First-principles data

r²SCAN+rVV10 predicts that a Sn atom (in C6H18N3Sn; bonded to 3 N, and to O of the surface) of the adsorbed product of the step O-H* + Sn(NMe2)4 → O-Sn(NMe2)3* + HNMe2 on (2×1)-reconstructed Si(100) surface with one Si–OH and one Si–H per dimer, all Si–OH on the same side of the row (surface concentration Γ = 0.85 nm⁻²) (remark: the surface is metastable, as it has a lower form; the product may have lower forms) has a min. Sn-N bond distance of 2.00 angstrom, a maximum Sn–N bond length of 2.07 angstrom, a tin–oxygen bond distance to the surface of 1.96 angstrom and a height relative to the topmost heavy atom of the surface before adsorption of 1.8 angstrom.